Task: estimate the PET-OMAD-S (machine-learned potential) result for Mg4SiGe [P4/mmm].
Answer: isotropic shear modulus μ (Hill approximation) 38.74 GPa, Young's modulus E in the Hill approximation 92.67 GPa, maximum zone-centre vibrational frequency of the computational cell 315.0 cm-1, ΔH$_{mix}$ relative to Mg$_{2}$Si (Fm$\bar{3}$m) and Mg$_{2}$Ge (Fm$\bar{3}$m) 0.452 meV atom⁻¹, Poisson's ratio (Hill) 0.196 and longitudinal acoustic velocity (polycrystalline average) 6.303 km/s

Q: What does SevenNet-l3i5 (machine-learned potential) give for NaN3 [R-3m]?
A: The isotropic shear modulus μ (Hill approximation) is 8.04 GPa, the Young's modulus E in the Hill approximation is 21.87 GPa, the C$_{11}$ is 32.22 GPa, the C$_{12}$ is 12.03 GPa, the C$_{13}$ is 20.24 GPa and the C$_{33}$ is 100.9 GPa.

Q: What does PBE+D3(BJ) give for orthorhombic B$_{2}$NP [Amm2] (-3% uniaxial strain parallel to [100])?
A: The isotropic shear modulus μ (Hill approximation) is 76.31 GPa, the Young's modulus E in the Hill approximation is 198.8 GPa, the strain energy per atom is 14.18 meV atom⁻¹, the σ$_{uniaxial}$ (tensile > 0) is -14.63 GPa and the Poisson's ratio (Hill) is 0.303.

Task: estimate the DFT-PBE result for carobbiite (KF) (P = 15 GPa).
Answer: isotropic shear modulus μ (Hill approximation) 23.20 GPa, Young's modulus E in the Hill approximation 64.30 GPa, C$_{11}$ 208.3 GPa, C$_{12}$ 36.27 GPa and C$_{44}$ 5.46 GPa
As measured, KF (Fm-3m) at ambient pressure has a shear modulus of 16 GPa. As measured, KF (NaCl structure, Fm-3m) at ambient pressure has a Young's modulus of 42.58 GPa (polycrystal, 298 K, Voigt-Reuss-Hill average of single-crystal constants, from single-crystal elastic constants) and a C12 of 14.6 GPa (single crystal, 298 K, adiabatic, ultrasonic). As measured, KF (cubic, Fm-3m) at ambient pressure has a C11 of 64.9 GPa (single crystal, 295 K). As measured, KF (rocksalt, Fm-3m) at ambient pressure has a C44 of 12.5 GPa.

Task: estimate the PET-OMat-S (machine-learned potential) result for InAuCuSb [P3m1].
Answer: isotropic shear modulus μ (Hill approximation) 22.39 GPa, Young's modulus E in the Hill approximation 61.38 GPa, C$_{11}$ 100.6 GPa, C$_{12}$ 71.91 GPa, C$_{13}$ 62.67 GPa and C$_{33}$ 117.7 GPa

Task: estimate the PET-MAD-S 1.6 (machine-learned potential) result for tetragonal NbVC [I$\bar{4}$m2].
Answer: isotropic shear modulus μ (Hill approximation) 83.23 GPa, Young's modulus E in the Hill approximation 217.2 GPa, C$_{11}$ 404.5 GPa, C$_{12}$ 148.1 GPa, C$_{13}$ 97.98 GPa and C$_{33}$ 241.8 GPa

Task: estimate the PET-OMAD-S (machine-learned potential) result for β-cristobalite SiO$_{2}$ [I$\bar{4}$2d].
Answer: isotropic shear modulus μ (Hill approximation) 29.38 GPa, Young's modulus E in the Hill approximation 61.09 GPa, C$_{11}$ 80.52 GPa, C$_{12}$ -38.29 GPa, C$_{13}$ 13.30 GPa and C$_{33}$ 77.90 GPa
In the lab, SiO2 (amorphous, fused silica) shows a Young's modulus of 72 GPa (298 K). In the lab, SiO2 (amorphous, vitreous) shows a shear modulus of 31 GPa (298 K).

Task: estimate the DFT-PBEsol result for BaTiF6 [R-3m] (on the lattice of BaGeF6).
Answer: isotropic shear modulus μ (Hill approximation) 29.33 GPa, Young's modulus E in the Hill approximation 76.96 GPa, C$_{11}$ 115.5 GPa, C$_{12}$ 50.40 GPa and C$_{13}$ 34.94 GPa